Computed values

## Si(110):H, reaction CH3(g) + H* → CH4(g) (abstraction by a radical) at a surface Si atom, computational cell spanning 1.25 nm^2
transition-state theory on rev-vdW-DF2//r2SCAN+rVV10 results
remark: r2SCAN+rVV10 missed its lab check on barriers
log10 of the pseudo-first-order rate constant (s⁻¹) for reaction of a free site with the gas at 1 Torr and 400 °C: 4.7
log10 of the pseudo-first-order rate constant (s⁻¹) for reaction of a free site with the gas at 1 Torr and 600 °C: 4.7
log10 of the pseudo-first-order rate constant (s⁻¹) for reaction of a free site with the gas at 1 Torr and 800 °C: 4.7
log10 of the pseudo-first-order rate constant (s⁻¹) for reaction of a free site with the gas at 1 Torr and 1000 °C: 4.7